Computed values

At the HISS level, AlB2-type CaSi2 in P6/mmm, no. 191 (under 2.5 GPa) shows an electronic density of states near the Fermi level (within about 0.2 eV) of 0.410 states/eV per atom and an average v_F of 7.699 10⁵ m/s.
At the DFT-r2SCAN level, Zr2MoRh in P4/mmm shows an electronic density of states near the Fermi level (within about 0.2 eV) of 0.826 states/eV per atom, an average v_F of 3.357 10⁵ m/s, a Drude ħω_p (rms average over x, y and z) of 4.577 eV, a basal-plane Drude plasma energy ħω_p of 4.710 eV, an ω_p ∥ c of 4.301 eV and a directionally averaged resistivity–mean free path product of 10.74 10⁻¹⁶ Ω m².
According to DFT-PBEsol, P2ScZr in R-3m, no. 166 has an electronic density of states near the Fermi level (within about 0.2 eV) of 0.377 states/eV per atom, an average v_F of 6.337 10⁵ m/s, a Hill-averaged shear modulus G_H of 76.52 GPa, a modulus of elasticity (Hill average) of 190.5 GPa, an elastic constant C11 of 223.2 GPa and an elastic constant C12 of 61.65 GPa.
According to r2SCAN+rVV10, Fe7Ga in I4/mmm, no. 139 ((110) biaxial strain, ε = -1.5%) has an electronic density of states near the Fermi level (within about 0.2 eV) of 0.470 states/eV per atom, a near-E_F spin polarization of -34.31 %, a maximum site-projected spin moment of 2.689 μ_B, a strain-induced change in total energy of 1.900 meV per atom and a mean in-plane stress (negative in compression) of -2.155 GPa.
According to WC, MoNTa in P4/nmm, no. 129 has an electronic density of states near the Fermi level (within about 0.2 eV) of 0.265 states/eV per atom.
According to DFT-r2SCAN, Cr3FeW2 in Amm2, no. 38 (cell parameters taken from W2Cr3Mo) (remark: doubtful) has an electronic density of states near the Fermi level (within about 0.2 eV) of 0.682 states/eV per atom, a near-E_F spin polarization of 33.89 % and a maximum site-projected spin moment of 2.477 μ_B.
According to SCAN, SrAuZnSi2 in I-4m2 has an electronic density of states near the Fermi level (within about 0.2 eV) of 0.220 states/eV per atom.
According to SOGGA, ScSnO2 in R-3m has an electronic density of states near the Fermi level (within about 0.2 eV) of 0.105 states/eV per atom.
According to mBEEF, famatinite (Cu3S4Sb) (-2% axial strain in the [100] direction) has an electronic density of states near the Fermi level (within about 0.2 eV) of 0.150 states/eV per atom.
At the AM05 level, ordered Zr2.5Ti0.5Sn in I4/mmm, no. 139 ([001], [110] shear strain component = +1.5%) shows an electronic density of states near the Fermi level (within about 0.2 eV) of 1.214 states/eV per atom, a strain-induced change in total energy of 1.113 meV per atom and a shear stress component of 1.134 GPa.
At the DFT-r2SCAN level, AuIn4Pd in P4/mmm, no. 123 shows an electronic density of states near the Fermi level (within about 0.2 eV) of 0.315 states/eV per atom, a Drude ħω_p (rms average over x, y and z) of 7.576 eV, a basal-plane Drude plasma energy ħω_p of 7.653 eV, an ω_p ∥ c of 7.419 eV, a directionally averaged resistivity–mean free path product of 10.79 10⁻¹⁶ Ω m² and a (ρλ)_ab of 10.60 10⁻¹⁶ Ω m².
At the LAK level, CoGe2 in I4/mcm, no. 140 shows an electronic density of states near the Fermi level (within about 0.2 eV) of 0.374 states/eV per atom.
At the WC level, YAu4Sn in P6/mmm shows an electronic density of states near the Fermi level (within about 0.2 eV) of 0.451 states/eV per atom.
According to SCAN+rVV10, AlCV2 MAX phase has an electronic density of states near the Fermi level (within about 0.2 eV) of 0.531 states/eV per atom.
At the r2SCAN+SOC level, CaMgPd2Zn in I-4m2, no. 119 shows an electronic density of states near the Fermi level (within about 0.2 eV) of 0.342 states/eV per atom.
At the rev-vdW-DF2 level, ReS3TaTe in P3m1, no. 156 shows an electronic density of states near the Fermi level (within about 0.2 eV) of 0.725 states/eV per atom.